| Crystal | Theory | Remark | Result |
|---|---|---|---|
| a vacancy of W beside an adatom of H in free-standing monolayer 2H-WS2 | HSE06 | - | most stable charge with Fermi level in mid gap 0.00 e; highest stable charge 1 e; lowest stable charge -1 e |
| oxygen adatom on a free-standing trigonal-prismatic (2H) MoS₂ monolayer | HSE06 | - | most stable charge with Fermi level in mid gap 0.00 e; only stable charge 0.00 e |
| platinum adatom on a free-standing trigonal-prismatic (2H) WSe₂ monolayer | dielectric-dependent range-separated hybrid r2SCAN | a charge is only barely stable | most stable charge with Fermi level in mid gap 0.00 e; highest stable charge 1 e; lowest stable charge -1 e |
| fluorine adatom on free-standing monolayer hexagonal BN | dielectric-dependent range-separated hybrid r2SCAN | - | most stable charge with Fermi level in mid gap -1 e; highest stable charge 1 e; lowest stable charge -1 e |